We ran GFN1-xTB (tight binding) on AlGaIn2N4 in P3m1 (P3m1 order with 40% unlike pairs) and found that its energy measured from that of the P3m1 ordering with an unlike-pair fraction of 20% is -2.199 meV per atom.